Computed values

Crystal	lab value	Method	Remark	Result
P6/mmm SrPd5(10-10) on I-4 ZnAl2Se4(100)	-	r2SCAN+rVV10 with HSE06 band edges	this method failed a lab check: a barrier's change between two metals on one substrate	electron barrier 1.76 eV; hole barrier 1.47 eV
trigonal Ta2C(0001) on hexagonal AlN(0001)A, lattice match 2	-	r2SCAN+rVV10 with HSE06 band edges	this method failed a lab check: a barrier's change between two metals on one substrate	electron barrier 2.39 eV; hole barrier 3.25 eV
Im-3m Nb(110) on Pnna BiTaO4(010)	-	r2SCAN+rVV10 with HSE06 band edges	this method failed a lab check: a barrier's change between two metals on one substrate	electron barrier 0.620 eV; hole barrier 3.59 eV
Pm-3m ZrIr3(100) on Fm-3m SrO(100)	-	r2SCAN+rVV10 with HSE06 band edges	this method failed a lab check: a barrier's change between two metals on one substrate	electron barrier 1.94 eV; hole barrier 2.83 eV
rhombohedral Y2C(10-14) on cubic CaO(100)	-	r2SCAN+rVV10 with HSE06 band edges	this method failed a lab check: a barrier's change between two metals on one substrate	electron barrier 0.811 eV; hole barrier 4.50 eV
Fm-3m TaN(100) on P4/nmm BaHfN2(001)	-	r2SCAN+rVV10 with HSE06 band edges	this method failed a lab check: a barrier's change between two metals on one substrate	electron barrier 1.42 eV; hole barrier 0.722 eV
cubic AuZn(110) on monoclinic Bi2Se3O10(100)	-	r2SCAN+rVV10 with HSE06 band edges	this method failed a lab check: a barrier's change between two metals on one substrate	electron barrier 1.03 eV; hole barrier 3.66 eV
hexagonal TaB2(0001) on cubic ZrO2(111)	-	r2SCAN+rVV10 with HSE06 band edges	this method failed a lab check: a barrier's change between two metals on one substrate	electron barrier 0.971 eV; hole barrier 4.02 eV
hexagonal Zr5Al3C(0001) on cubic GaAs(111)B, lattice match 2	-	r2SCAN+rVV10 with HSE06 band edges	this method failed a lab check: a barrier's change between two metals on one substrate	electron barrier 0.772 eV; hole barrier 0.533 eV
Er contact to Si(110)	Er on Si: Schottky barrier for electrons = 0.39 eV (n-type Si, contact is silicide formed by reaction of the metal), Schottky barrier for holes = 0.68 eV (p-type)	r2SCAN with HSE06 band edges	4f levels left out	electron barrier 0.433 eV; hole barrier 0.686 eV
Sr-terminated SrHfO3(010) (orthorhombic perovskite type) covered by Rh(111)	-	r2SCAN+rVV10 with HSE06 band edges	-	electron barrier 2.77 eV
cubic TiC(100) on rock-salt NiO(100)	-	r2SCAN+rVV10 with HSE06 band edges	this method failed a lab check: a barrier's change between two metals on one substrate	electron barrier 2.36 eV; hole barrier 2.27 eV
Tl on AlAs(001)	-	r2SCAN with HSE06 band edges	this method failed a lab check: a barrier's change between two contacts on one III–V crystal; this method failed a lab check: a barrier's change between two nitrides or other such compounds on Si or Ge	electron barrier 1.18 eV; hole barrier 0.813 eV
I41/amd YSi2(001) on I-4 ZnAl2Se4(001), fit 2	-	r2SCAN+rVV10 with HSE06 band edges	this method failed a lab check: a barrier's change between two metals on one substrate	electron barrier 1.73 eV; hole barrier 1.50 eV
P63/mmc AuSn(10-10) on I4/mmm Sr3Ti2O7(001)	-	r2SCAN+rVV10 with HSE06 band edges	this method failed a lab check: a barrier's change between two metals on one substrate	electron barrier 0.338 eV; hole barrier 3.11 eV
1L-GaTe/Sc(0001) interface	-	r2SCAN+rVV10 with HSE06 band edges	the sheet didn't stay whole; this method failed a lab check: a barrier's change between two contacts, against spectra	electron barrier 0.886 eV; hole barrier 1.24 eV
I4/mmm MoSi2(001) on Pnma Ca3SiO(001)	-	r2SCAN+rVV10 with HSE06 band edges	this method failed a lab check: a barrier's change between two metals on one substrate	electron barrier 0.849 eV; hole barrier -0.296 eV
Fm-3m Al(110) on I41/a SrMoO4(001), fit 2	-	r2SCAN+rVV10 with HSE06 band edges	this method failed a lab check: a barrier's change between two metals on one substrate	electron barrier 0.518 eV; hole barrier 4.66 eV
cubic Nb3Sn(100) on SiO2(100) (I-42d)	-	r2SCAN+rVV10 with HSE06 band edges	this method failed a lab check: a barrier's change between two metals on one substrate	electron barrier 2.83 eV; hole barrier 4.99 eV
fcc Co(100) on cubic SrO(100)	-	r2SCAN+rVV10 with HSE06 band edges	this method failed a lab check: a barrier's change between two metals on one substrate	electron barrier 1.84 eV; hole barrier 2.94 eV
C49 HfGe2(001) on orthorhombic SrNb6O16(010)	-	r2SCAN+rVV10 with HSE06 band edges	this method failed a lab check: a barrier's change between two metals on one substrate	electron barrier 0.0405 eV; hole barrier 3.10 eV
cubic MgAg(100) on orthorhombic Ta3I7(001)	-	r2SCAN+rVV10 with HSE06 band edges	this method failed a lab check: a barrier's change between two metals on one substrate	electron barrier 0.516 eV; hole barrier 0.727 eV
α-Ti3SiC2(10-12) on B1 MgO(100)	-	r2SCAN+rVV10 with HSE06 band edges	this method failed a lab check: a barrier's change between two metals on one substrate	electron barrier 2.71 eV; hole barrier 3.98 eV
hexagonal Pt2Ge(11-21) on tetragonal KAgO(101)	-	r2SCAN+rVV10 with HSE06 band edges	this method failed a lab check: a barrier's change between two metals on one substrate	electron barrier 1.72 eV; hole barrier 1.24 eV